First-principles data

DFT-r2SCAN predicts that Y6CSe3S2 (C2/m) has a 450 nm reflectance of 21 %, a 550 nm reflectance of 17 %, a 633 nm reflectance of 43 % and a 650 nm reflectance of 48 %.
DFT-r2SCAN gives AlPt5P (P4/mmm, no. 123) a 450 nm reflectance of 61 %, a 550 nm reflectance of 61 %, a 633 nm reflectance of 62 % and a 650 nm reflectance of 62 %.